hydroxylated α-Al2O3(0001), with 15.3 bridging OH per nm², C atom (in C7H9Ru; bonded to 3 C and Ru) of the adsorbed product of the step O-H* + Ru(EtCp)2 → O-Ru(EtCp)* + EtCpH, coverage 0.73 per nm²
functional: r2SCAN on r2SCAN+rVV10 geometries
remark: the product may have lower forms
ground-state Bader charge of C: -0.08 e
Bader charge on C in the core-hole state, including the charge of the hole: -1.17 e
number of electrons gained by the adsorbate on core-hole formation from Bader analysis, which overestimates the charge transfer: 0.22

bare (010)-oriented β-Ga2O3 surface, C atom (in C5H7O2; bonded to 3 H and C; one of 2 alike) of reacted acetylacetone (enol) (split into C5H7O2 (on Ga) and H (on O)), areal coverage of 0.73 per square nanometer
functional: r2SCAN on r2SCAN+rVV10 geometries
remark: the surface is metastable, as it has a lower form; other products may be lower
ground-state Bader charge of C: -0.07 e
Bader charge on C in the core-hole state, including the charge of the hole: -1.16 e
number of electrons gained by the adsorbate on core-hole formation from Bader analysis, which overestimates the charge transfer: 0.13
initial-state ΔBE(C 1s) range across like atoms (max − min): 0.31 eV

F/a-SiO2 at 4.1 F atoms nm⁻², C atom (in C4H12HfO4; bonded to 3 H and O; C-O 1.45 Å) of reacted Hf(OMe)4 (split into C3H9HfO3 (on O) and CH3O (on Si)), areal coverage of 0.69 per square nanometer
functional: r2SCAN on r2SCAN+rVV10 geometries
remark: one small patch, and a learned potential made the glass; the surface is metastable, as it has a lower form; other products may be lower
ground-state Bader charge of C: 0.40 e
Bader charge on C in the core-hole state, including the charge of the hole: -0.62 e
number of electrons gained by the adsorbate on core-hole formation from Bader analysis, which overestimates the charge transfer: 0.12

bare Mo(110), C atom (in CO; bonded to O, and to 3 Mo of the surface) of reacted CO2 (split into O (on Mo) and CO (on Mo)), coverage 0.89 per nm²
functional: r2SCAN on r2SCAN+rVV10 geometries
remark: other products may be lower
ground-state Bader charge of C: 0.19 e
Bader charge on C in the core-hole state, including the charge of the hole: -0.43 e
number of electrons gained by the adsorbate on core-hole formation from Bader analysis, which overestimates the charge transfer: 1.10

hydroxylated (-111) face of monoclinic-phase HfO2 bearing 2.3 terminal and 2.3 bridging OH groups per square nanometer, C atom (in C8H11O2Si; bonded to 2 C and Si) of the adsorbed product of the step O-H* + SiPh(OMe)3 → O-SiPh(OMe)2* + MeOH, areal coverage of 0.76 per square nanometer
functional: r2SCAN on r2SCAN+rVV10 geometries
remark: the product may have lower forms
ground-state Bader charge of C: -0.65 e
Bader charge on C in the core-hole state, including the charge of the hole: -1.45 e
number of electrons gained by the adsorbate on core-hole formation from Bader analysis, which overestimates the charge transfer: 0.14

Ru(0001)-(2×2) with 0.25 ML of O in hcp sites, C atom (bonded to 3 H and Hf) of intact adsorbed HfCp2Me2, areal coverage of 0.99 per square nanometer
functional: r2SCAN on r2SCAN+rVV10 geometries
remark: at best metastable, as a reacted form is lower; the hole is probably overscreened in this small cell
Bader charge on C in the core-hole state, including the charge of the hole: -1.22 e
number of electrons gained by the adsorbate on core-hole formation from Bader analysis, which overestimates the charge transfer: 0.60

Si(100)-(2×1) with the dangling bond of every dimer atom saturated by one H, C atom (in C6H15O3Si; bonded to 2 H, O and C; one of 3 alike) of the adsorbed product of the step Si-H* + Si(OEt)4 → Si-Si(OEt)3* + EtOH, areal coverage of 0.85 per square nanometer
functional: r2SCAN on r2SCAN+rVV10 geometries
remark: the product may have lower forms
ground-state Bader charge of C: 0.56 e
Bader charge on C in the core-hole state, including the charge of the hole: -0.58 e
number of electrons gained by the adsorbate on core-hole formation from Bader analysis, which overestimates the charge transfer: 0.46

4H-SiC (P63mc), C on Si's site next to interstitial H, 4H polytype, charge -1, on the Si site with 4 C at 1.88 to 1.89 Å
functional: r2SCAN
Bader charge of one C atom 0.6 Å from the defect center: -0.15 e
mean Bader charge per atom for 3 C atoms lying 1.8 Å from the defect center: -2.04 e
Bader charge of one C atom 2.1 Å from the defect center: -2.57 e
average Bader charge of 3 Si atoms 3.0 Å from the defect center (lower-valued of 2 types at that distance): 2.70 e
q_Bader(Si) at 3.0 Å from the defect centre (mean of 3 atoms, higher-valued of 2 distinct sets there): 2.76 e
Bader charge of one C atom 3.1 Å from the defect center: -2.73 e

bare Ir(111), C atom (in CH3; bonded to 3 H, and to Ir of the surface) of the adsorbed product of the step SiMe3* → SiMe2* + Me* (earlier: SiMe3(NMe2) dissociates at its bond to NMe2), coverage 0.98 per nm²
functional: r2SCAN on r2SCAN+rVV10 geometries
remark: the product may have lower forms
ground-state Bader charge of C: -0.13 e
Bader charge on C in the core-hole state, including the charge of the hole: -1.09 e
number of electrons gained by the adsorbate on core-hole formation from Bader analysis, which overestimates the charge transfer: 0.76

bare (111)-oriented aluminum surface, C atom (bonded to 3 H and Al; one of 2 alike) of intact adsorbed AlMe2Cl, areal coverage of 0.91 per square nanometer
functional: r2SCAN on r2SCAN+rVV10 geometries
ground-state Bader charge of C: -0.71 e
Bader charge on C in the core-hole state, including the charge of the hole: -1.38 e
number of electrons gained by the adsorbate on core-hole formation from Bader analysis, which overestimates the charge transfer: 0.59

hydroxylated MgO(111), with 13.1 bridging OH per nm², C atom (in C2H5S, which has no bond to the surface; bonded to 3 H and C) of the adsorbed product of the step OH* + EtSH → SEt* + H2O, coverage 1.09 per nm²
functional: r2SCAN on r2SCAN+rVV10 geometries
remark: the product may have lower forms
ground-state Bader charge of C: 0.08 e
Bader charge on C in the core-hole state, including the charge of the hole: -1.07 e
number of electrons gained by the adsorbate on core-hole formation from Bader analysis, which overestimates the charge transfer: 0.11

clean amorphous InGaZnO4, C atom (in C2H6N; bonded to 3 H and N; one of 2 alike) of reacted Ti(NMe2)4 (split into C6H18N3Ti (on O and Zn) and C2H6N (on Ga)), areal coverage of 0.86 per square nanometer
functional: r2SCAN on r2SCAN+rVV10 geometries
remark: one small patch, and a learned potential made the glass; other products may be lower
ground-state Bader charge of C: 0.31 e
Bader charge on C in the core-hole state, including the charge of the hole: -0.78 e
number of electrons gained by the adsorbate on core-hole formation from Bader analysis, which overestimates the charge transfer: 0.13
initial-state ΔBE(C 1s) range across like atoms (max − min): 0.08 eV